{"compound": "Ba3SSe2", "space_group": "Immm", "method": "rev-vdW-DF2", "computed lowest direct band-gap energy E_dir [eV]": 2.143}
{"compound": "NaZrPO5", "space_group": "C2/c, No. 15", "system": "+3.6% equibiaxial strain in (001)", "method": "r²SCAN", "atomic volume [A^3/atom]": 13.4}
{"compound": "aluminium(II) oxide (AlO)", "space_group": "Imm2, No. 44", "method": "r²SCAN", "remark": "doubtful", "electron effective mass [m0]": 0.70}
{"compound": "RbInAsH", "space_group": "P63mc, No. 186", "method": "r²SCAN+D3(BJ)", "remark": "doubtful: it includes the strain energy of another functional's geometry", "ΔH_f [eV/atom]": -0.47}
{"compound": "Sc3Ta2N5O2", "space_group": "I4/mmm", "method": "GGA-PBEsol", "atomic volume [A^3/atom]": 12.4}
{"compound": "NbW5Mo", "space_group": "Fmm2, No. 42", "system": "+1% equibiaxial strain in (010)", "method": "PET-OMat-S (machine-learned potential)", "energy relative to the unstrained structure [meV/atom]": 4.362, "mean in-plane stress (negative in compression) [GPa]": 4.210}
{"compound": "Fr3RbCu4", "space_group": "Pmmm", "method": "PET-MAD-S 1.6 (machine-learned potential)", "arithmetic mean of the Voigt and Reuss shear moduli [GPa]": 5.29, "isotropic Young's modulus in the Voigt–Reuss–Hill (VRH) scheme [GPa]": 13.91, "ν (Hill average)": 0.314, "polycrystalline longitudinal sound velocity [km/s]": 1.934, "polycrystalline transverse sound velocity [km/s]": 1.008, "θ_D from elastic constants [K]": 98.03}
{"compound": "Ba2Cu2BiAs", "space_group": "Pmmn, No. 59", "method": "GGA-PBEsol", "atomic volume [A^3/atom]": 27.1}